{"compound": "Zn2Hg2SeS3", "space_group": "P1", "method": "PBEsol", "remark": "doubtful", "mean electronic relative permittivity": 8.553, "long-wavelength refractive index (mean over directions)": 2.925}
{"compound": "In2 Li2 Se3 Te1", "space_group": "No. 5", "method": "AK13", "mean electronic relative permittivity": 4.914, "long-wavelength refractive index (mean over directions)": 2.217}